[r2SCAN+rVV10 on r2SCAN geometries] bare Si(100), with buckled dimers (p(2×2)), one impact of a neutral 35 eV Ar atom, incident along the normal, aimed at a point 0.1 Å from the highest Si atom, on a line that passes 0.10 Å from Si at the top and 1.82 Å from Si 1.4 Å below the top, slab at 0 K (remark: not checked against measurements; one trajectory, not a mean): ΔE from the pre-impact slab and free projectile to the relaxed slab and everything that left it, at rest = 4.71 eV
[RPBE on r2SCAN geometries] bare (-111)-oriented monoclinic HfO2 surface, one impact of a neutral 50 eV Ar atom, incident along the normal, aimed at a point 0.1 Å from the middle of the widest gap between the top atoms, on a line that passes 0.30 Å from O 2.0 Å below the top and 1.78 Å from Hf 1.5 Å below the top, slab at 0 K (remark: not checked against measurements; one trajectory, not a mean): lasting energy change (of the relaxed slab holding the Ar and whatever left it, at rest, over the untouched slab and the free projectile) = 8.54 eV